Compound, Space group, System, Functional, Computed smallest direct gap [eV]
Ga₄TeSe₃, "Cm, monoclinic", "+2.4% uniaxial strain along [010], other dimensions held", LDA, 0.382